DFT results

Q: What does HSE06 ΔSCF on r2SCAN+rVV10 geometries give for a Cl atom (bonded to Ge; Cl-Ge 2.19 Å; one of 2 alike) of intact adsorbed GeCl4 on β-Si3N4(0001) with 6.0 NH2 and 6.0 NH per nm² (coverage 0.67 per nm²) (remark: not checked against measurements; a bond of the surface opens)?
A: The core-level Cl 2p3/2 binding-energy shift (relative to Cl bonded to Ge in gaseous GeCl4) is -3.96 eV.

Q: What does PBE0-D3(BJ)//ωB97X-D3(BJ) give for the gas-phase dissociative ionization e⁻ + P2 → P⁺ + P + 2 e⁻ (parent molecule: diphosphorus) (remark: not checked against measurements)?
A: The thermochemical threshold energy at 0 K is 15.32 eV.